Calculated properties

| Compound | Symmetry | System | Method | Remark | Result |
|---|---|---|---|---|---|
| the product complex of the gas-phase ligand exchange TaCl5 + Al(CH3)3 → Ta(CH3)Cl4 + Al(CH3)2Cl | - | singlet | ωB97X-D3(BJ) | - | entropy at 298 K and 1 bar relative to the separated reactants -166.7 J/(mol K); Cl-Al distance (additional bond between the two reactants) 2.30 Å; Cl-Al Mayer bond order (additional bond between the two reactants) 0.59; total Hirshfeld charge on the first reactant's atoms 0.04 e |
| a-HfO₂/a-InGa₃Zn₂O₈ stack | - | Ga atom (bonded to 4 O at 1.82 to 1.95 Å; 2.5 Å from the defect's centre; 5.1 Å into the amorphous InGa3Zn2O8 from the interface) at an O vacancy (charge +2; 4.1 Å into the amorphous InGa3Zn2O8 from the interface) in a stack | hybrid DFT (HSE06) | one small model of the interface; includes a wider rearrangement of the stack; atoms move off their sites | intrinsic-atomic-orbital (IAO) charge of Ga (ground state) 1.04 e |
| gaseous CuF(OH)⁺ | - | triplet, cation of: fluoro(hydroxo)copper | PBE0-D3(BJ)//ωB97X-D3(BJ) | the singlet is spin-contaminated, so the true gap is probably about twice this; a ground state's spin is unsure | electronic energy of the singlet relative to the triplet 0.05 eV |
| the aqueous equilibrium [MoO2(H2PO4)(OH)(H2O)2] ⇌ [MoO2(HPO4)(OH)(H2O)2]⁻ + H⁺ | - | ligand, in any protonation state: phosphate | ωB97M-V/SMD//B3LYP-D4 with 12 explicit outer waters plus a DLPNO-CCSD(T) correction found without them | the same calculation in ωB97M-V/SMD missed its lab check; the method's mean absolute error on like measurements is 1.9 log units | pKa at 25 °C 2.1 |
| gaseous SiMeEt | - | name: ethyl(methyl)silicon | binary-encounter-Bethe (BEB) theory on Hartree-Fock orbitals with an ωB97M-V threshold | not checked against measurements | total electron-impact ionization cross section at 70 eV 12.4 Å²; total electron-impact ionization cross section at 100 eV 11.8 Å²; total electron-impact ionization cross section at 200 eV 8.98 Å²; total electron-impact ionization cross section at 500 eV 5.11 Å²; total electron-impact ionization cross section at 1000 eV 3.06 Å² |
| orthorhombic TiSi₂ | Fddd | B bound to the Ti vacancy, 4 Si and 2 Ti around the boron atom | DFT (r2SCAN) | - | vibrational energy ħω of B in the fixed host (lowest of three modes) 60 meV; vibrational energy ħω of B in the fixed host (middle of three modes) 69 meV; vibrational energy ħω of B in the fixed host (highest of three modes) 82 meV |
| a-HfO₂ (6.7 OH/nm²) | - | MoF6 adsorbed, A = 1.19 nm², P = 10 Pa | transition-state theory on optB88-vdW//r²SCAN+rVV10 | not checked against measurements; includes a rearrangement of the surface; one patch of a glass that a learned potential made | log10 of the equilibrium fractional coverage by the intact molecule, ignoring reactions (250 °C) 0.0 |
| gaseous Ir(EtCp)(CO) | - | name: carbonyl(ethylcyclopentadienyl)iridium | PBE0-D3(BJ)//ωB97X-D3(BJ) | not checked against measurements; a ground state's spin is unsure | vertical ionization energy 6.96 eV; adiabatic ionization energy 6.69 eV; vertical electron affinity 1.23 eV; adiabatic electron affinity 1.54 eV |
| oxygen vacancy (V_O) in a-Ga₂O₃ | - | 180-atom cell, configuration 8 | DFT (r2SCAN) | a learned potential made the glass; not checked against measurements | long-range migration barrier from the deepest site (charge +2) 1.39 eV |
| gaseous MoCl3(PMe3) | - | name: trichloro(trimethylphosphine)molybdenum | B2GP-PLYP-D3(BJ)//ωB97X-D3(BJ) | not checked against measurements | anion vertical detachment energy 2.91 eV |
| adsorbed P atoms on the Si-terminated IrSi(011) facet (b < a < c setting) | - | 1.57 nm² surface supercell | rev-vdW-DF2 | the surface itself rearranges; lies above a mixture of thinner and denser layers in rev-vdW-DF2 | work function (11.4 per nm²) 5.01 eV; mean Bader charge per adsorbate (11.4 per nm²) -0.14 e |
| Al(111) with 3.6 Br per nm² on its terrace | - | etch step *AlBr + *Br → AlBr2(g) (the Al is an adatom, and takes Br from the terrace), 1.10 nm² cell | r²SCAN+rVV10 | another form of the site takes a further ligand with no barrier; the open-shell product is less sure | zero-point correction to the reaction energy (to the separated products) -0.01 eV |
| Cu(111) clean surface | - | reaction B2H6 → H* + B2H5* (dissociative adsorption), surface cell area 0.88 nm² | transition-state theory on rev-vdW-DF2//r²SCAN+rVV10 | r2SCAN+rVV10 missed its lab check on barriers | log10 of the rate of crossing the barrier in s⁻¹ (from the gas at 1 Torr, per free site, 100 °C) -1.7; log10 of the rate of crossing the barrier in s⁻¹ (from the gas at 1 Torr, per free site, 200 °C) -0.9; log10 of the rate of crossing the barrier in s⁻¹ (from the gas at 1 Torr, per free site, 300 °C) -0.3; log10 of the rate of crossing the barrier in s⁻¹ (from the gas at 1 Torr, per free site, 400 °C) 0.1; log10 of the rate constant of crossing the barrier in s⁻¹ (from the adsorbed state, 100 °C) 7.3 |
| Co(CO)* on Si-terminated CoSi₂(111) | - | - | rev-vdW-DF2 | this method missed its lab check | formation energy (against Co(s), CH4(g), H2O(g) and H2(g)) 0.50 eV |
| SH⁻ + SiF₂ fragmentation channel in DEA to gaseous SiF₂(SH) | - | - | CCSD(T)//ωB97X-D3(BJ) | not checked against measurements | thermochemical threshold energy at 0 K -0.53 eV |
| gas-phase dissociation HfCl4(SMe2)⁻ → HfCl3(SMe2)⁻ + Cl | - | - | ωB97M-V//ωB97X-D3(BJ) | not checked against measurements; a ground state's spin is unsure | dissociation energy at 0 K 5.28 eV |
| free-standing brookite TiO₂ nanosheet with (210) faces and 2 cation layers | - | hkl relative to a 9.2 Å × 5.4 Å × 5.1 Å cell, unpassivated | r²SCAN on r²SCAN+rVV10 geometries | not checked against measurements; these methods wrongly put other TiO2 phases below rutile | energy relative to the bulk rutile (P42/mnm) phase 422.0 meV per cation; energy of the crystal that it was cut from relative to the bulk rutile (P42/mnm) phase -28.7 meV per cation |
| WOI₂(ads) on Si-terminated WSi₂(112), tetragonal phase | - | - | detailed balance with unit sticking on r²SCAN+rVV10//rev-vdW-DF2 | the same calculation in rev-vdW-DF2 missed its lab check on binding energies; the surface itself rearranges; some starts fell apart, so it may be short-lived | log10 of the desorption rate constant in s⁻¹ (200 °C) -31.6; log10 of the desorption rate constant in s⁻¹ (300 °C) -22.7; log10 of the desorption rate constant in s⁻¹ (400 °C) -16.5 |
| non-polar orthorhombic (Pbcn) HfO2 with Sc on 6.25% of the cation sites, compensating vacancies on 1.56% of the O sites and uncompensated vacancies on 3.12% of the O sites | - | 0 GPa, Hf₃₀Sc₂O₆₁ quasirandom supercell, single configuration | DFT (PBEsol) | not checked against measurements | energy relative to the polar Pca21 phase 93.4 meV per formula unit |
| Si(110) covered with adsorbed H | - | band of the Si-H stretch of SiH bonded to Ge and two Si (one mode per cell) at the reacting site before the step H* + H* → H2(g) (at two bonded surface atoms (Ge-H and Ge-H)), 1.3 nm² supercell | rev-vdW-DF2 | not checked against measurements | infrared intensity (per cell, field normal to the surface) 10 km/mol |
| substitutional Si at the C site near the interface between SiO₂ and the polar faces of 4H-SiC | - | 5.8 Å into the 4H-SiC from interface 2, the C face, (000-1), of 4H-SiC against SiO2, at a site bonded to 4 Si, Fermi level at the VBM of 4H-SiC, against Si and graphite | DFT (r2SCAN) | one site in one model; not checked against measurements | formation energy (charge +2) 4.50 eV; formation energy (charge +1) 4.20 eV; formation energy (charge 0) 4.31 eV |
| low-density amorphous InGaZnO₄ (5.24 g/cm³) | - | O atom (bonded to 1 In, 2 Ga and 1 Zn; 2.87 Å from the defect) at an O vacancy holding one H (charge +1; as H on metal; the missing O was bonded to 1 In and 2 Zn; nearest metals Zn at 1.8 Å, In at 2.2 Å, Zn at 2.9 Å, Ga at 3.1 Å and Ga at 3.2 Å) | HSE06 on r²SCAN geometries | such values missed their lab check; a learned potential made the glass | quadrupole coupling C_Q of ¹⁷O -2.84 MHz |
| gaseous GaMe2(SMe) | - | - | PBE0-D3(BJ) | - | dipole moment 1.86 D; HOMO energy -6.73 eV; calculated HOMO-LUMO gap 6.18 eV; zero-point energy 290.3 kJ/mol; standard entropy at 298 K 406 J/(mol K); harmonic wavenumber of the strongest infrared band 779 cm-1 |
| SiO₂(101) (α-cristobalite, OSiMe3: 2.4 nm⁻², OH: 2.4 nm⁻²) | - | C atom (in C2H6N; bonded to 3 H and N; C-N 1.46 Å; one of 2 alike) of reacted Sn(NMe2)4 (split into C4H12N2Sn (with no bond to the surface), C2H6N (on Si) and C3H9N (with CH3 from the slab, with no bond to the surface)), 0.61 nm⁻² coverage | r²SCAN+rVV10 | one of several forms of this termination; other products may be lower | shortest bond length C-H 1.09 Å; longest bond length C-H 1.10 Å; height above the adsorbate-free surface's top heavy atom 4.9 Å |